a-InGaZnO<sub>4</sub> (cooling rate 3 K/ps), In atom (neighbours O at 2.08, 2.11, 2.21, 2.25, 2.42 and 2.46 Å; nearest metal Ga at 3.18 Å; 5.35 Å from the defect) at an O vacancy (charge +1; the missing O was bonded to 2 In, 1 Ga and 1 Zn; nearest metals Zn at 1.8 Å, In at 2.0 Å, Ga at 2.1 Å, In at 3.1 Å and Ga at 3.6 Å); DFT (r2SCAN) (remark: not checked against measurements; a learned potential made the glass; it may ionize in a larger cell; this method's Ga and In couplings were 30 to 70% too small in two measured radicals; the isotropic part lacks core polarization; this form is never the stable one in HSE06); isotropic ¹¹⁵In hyperfine coupling: 114 MHz; principal ¹¹⁵In hyperfine value (smallest in size): 112 MHz; principal ¹¹⁵In hyperfine value (middle in size): 113 MHz; principal ¹¹⁵In hyperfine value (largest in size): 117 MHz